Calculated properties

## neutral Ne atom interacting with a neutral Ag atom in vacuum, lowest-lying state found, unrestricted orbitals
scalar-relativistic r2SCAN results
net number of unpaired electrons at 1.1 Å: 1
net number of unpaired electrons at 1.2 Å: 1
net number of unpaired electrons at 1.3 Å: 1
net number of unpaired electrons at 1.4 Å: 1
net number of unpaired electrons at 1.5 Å: 1
net number of unpaired electrons at 1.6 Å: 1

## homonuclear pair of neutral bromine atoms in isolation, lowest-lying state found, unrestricted orbitals
scalar-relativistic r2SCAN results
net number of unpaired electrons at 0.8 Å: 0.00
net number of unpaired electrons at 0.9 Å: 0.00
net number of unpaired electrons at 1 Å: 0.00
net number of unpaired electrons at 1.1 Å: 0.00
net number of unpaired electrons at 1.2 Å: 0.00
net number of unpaired electrons at 1.3 Å: 0.00

## neutral K atom interacting with a neutral Sc atom in vacuum, lowest-lying state found, unrestricted orbitals
scalar-relativistic ωB97M-V results
remark: unlike r2SCAN's
net number of unpaired electrons at 0.25 Å: 0.00

## an isolated pair of neutral He and Os atoms, lowest electronic state found, spin-unrestricted
scalar-relativistic CCSD(T) results
remark: unlike r2SCAN's
net number of unpaired electrons at 0.8 Å: 2
net number of unpaired electrons at 0.9 Å: 2
net number of unpaired electrons at 1 Å: 2
net number of unpaired electrons at 1.1 Å: 2
net number of unpaired electrons at 1.2 Å: 2

## neutral Cu atom interacting with a neutral Rb atom in vacuum, lowest-lying state found, unrestricted orbitals
scalar-relativistic r2SCAN results
net number of unpaired electrons at 2 Å: 0.00
net number of unpaired electrons at 2.2 Å: 0.00
net number of unpaired electrons at 2.4 Å: 0.00

## neutral Br atom interacting with a neutral Ru atom in vacuum, lowest-lying state found, unrestricted orbitals
scalar-relativistic CCSD(T) results
remark: unlike r2SCAN's
net number of unpaired electrons at 1 Å: 1
net number of unpaired electrons at 1.5 Å: 1

## neutral Br atom interacting with a neutral Sb atom in vacuum, lowest-lying state found, unrestricted orbitals
scalar-relativistic r2SCAN results
net number of unpaired electrons at 2.2 Å: 2
net number of unpaired electrons at 2.4 Å: 2

## neutral Li atom interacting with a neutral Cs atom in vacuum, lowest-lying state found, unrestricted orbitals
scalar-relativistic ωB97M-V results
remark: unlike r2SCAN's
net number of unpaired electrons at 0.125 Å: 0.00
net number of unpaired electrons at 0.4 Å: 0.00
net number of unpaired electrons at 0.9 Å: 0.00
net number of unpaired electrons at 1 Å: 0.00
net number of unpaired electrons at 1.1 Å: 0.00
net number of unpaired electrons at 1.2 Å: 0.00

## an isolated pair of neutral Na and Cd atoms, lowest electronic state found, spin-unrestricted
scalar-relativistic r2SCAN results
net number of unpaired electrons at 3 Å: 1

## neutral Sc atom interacting with a neutral Rb atom in vacuum, lowest-lying state found, unrestricted orbitals
scalar-relativistic CCSD(T) results
remark: unlike r2SCAN's
net number of unpaired electrons at 0.9 Å: 2
net number of unpaired electrons at 1.1 Å: 4
net number of unpaired electrons at 1.2 Å: 2

## an isolated pair of neutral Mg and Mn atoms, lowest electronic state found, spin-unrestricted
scalar-relativistic r2SCAN results
net number of unpaired electrons at 0.15 Å: 1
net number of unpaired electrons at 0.2 Å: 1
net number of unpaired electrons at 0.25 Å: 1
net number of unpaired electrons at 0.3 Å: 1
net number of unpaired electrons at 0.35 Å: 1
net number of unpaired electrons at 0.4 Å: 1

## neutral Cl atom interacting with a neutral Hf atom in vacuum, lowest-lying state found, unrestricted orbitals
scalar-relativistic ωB97M-V results
remark: unlike r2SCAN's
net number of unpaired electrons at 1.2 Å: 1

## neutral Ge atom interacting with a neutral Ta atom in vacuum, lowest-lying state found, unrestricted orbitals
scalar-relativistic ωB97M-V results
remark: unlike r2SCAN's
net number of unpaired electrons at 1 Å: 1
net number of unpaired electrons at 1.6 Å: 1
net number of unpaired electrons at 1.8 Å: 1
net number of unpaired electrons at 2 Å: 1
net number of unpaired electrons at 2.2 Å: 1

## neutral H atom interacting with a neutral Co atom in vacuum, lowest-lying state found, unrestricted orbitals
scalar-relativistic r2SCAN results
net number of unpaired electrons at 1.2 Å: 2

## neutral Mg atom interacting with a neutral I atom in vacuum, lowest-lying state found, unrestricted orbitals
scalar-relativistic CCSD(T) results
remark: unlike r2SCAN's
net number of unpaired electrons at 0.5 Å: 1

## an isolated pair of neutral Si and S atoms, lowest electronic state found, spin-unrestricted
scalar-relativistic CCSD(T) results
remark: unlike r2SCAN's
net number of unpaired electrons at 0.5 Å: 0.00

## neutral Cl atom interacting with a neutral Ru atom in vacuum, lowest-lying state found, unrestricted orbitals
scalar-relativistic r2SCAN results
net number of unpaired electrons at 0.8 Å: 1
net number of unpaired electrons at 0.9 Å: 1
net number of unpaired electrons at 1 Å: 3
net number of unpaired electrons at 1.1 Å: 3
net number of unpaired electrons at 1.2 Å: 3
net number of unpaired electrons at 1.3 Å: 3

## neutral Nb atom interacting with a neutral Sn atom in vacuum, lowest-lying state found, unrestricted orbitals
scalar-relativistic r2SCAN results
remark: spin-contaminated, so the true ground state's may differ
net number of unpaired electrons at 2.2 Å: 3
net number of unpaired electrons at 2.4 Å: 3

## neutral Zn atom interacting with a neutral Pt atom in vacuum, lowest-lying state found, unrestricted orbitals
scalar-relativistic r2SCAN results
remark: spin-contaminated, so the true ground state's may differ
net number of unpaired electrons at 2.2 Å: 0.00

## neutral Na atom interacting with a neutral Nb atom in vacuum, lowest-lying state found, unrestricted orbitals
scalar-relativistic r2SCAN results
net number of unpaired electrons at 2.2 Å: 6
net number of unpaired electrons at 2.4 Å: 6

## neutral Na atom interacting with a neutral Ba atom in vacuum, lowest-lying state found, unrestricted orbitals
scalar-relativistic r2SCAN results
net number of unpaired electrons at 0.5 Å: 5
net number of unpaired electrons at 0.6 Å: 1
net number of unpaired electrons at 0.7 Å: 1
net number of unpaired electrons at 0.8 Å: 1
net number of unpaired electrons at 0.9 Å: 3
net number of unpaired electrons at 1 Å: 1

## neutral O atom interacting with a neutral Zr atom in vacuum, lowest-lying state found, unrestricted orbitals
scalar-relativistic Hartree-Fock results
remark: unlike r2SCAN's
net number of unpaired electrons at 0.7 Å: 2
net number of unpaired electrons at 0.8 Å: 2

## neutral N atom interacting with a neutral Sb atom in vacuum, lowest-lying state found, unrestricted orbitals
scalar-relativistic r2SCAN results
net number of unpaired electrons at 0.45 Å: 2
net number of unpaired electrons at 0.5 Å: 2
net number of unpaired electrons at 0.6 Å: 2
net number of unpaired electrons at 0.7 Å: 2
net number of unpaired electrons at 0.8 Å: 2
net number of unpaired electrons at 0.9 Å: 2

## an isolated pair of neutral He and Cr atoms, lowest electronic state found, spin-unrestricted
scalar-relativistic LDA results
remark: unlike r2SCAN's
net number of unpaired electrons at 0.15 Å: 2
net number of unpaired electrons at 0.4 Å: 0.00
net number of unpaired electrons at 0.7 Å: 0.00
net number of unpaired electrons at 1.3 Å: 4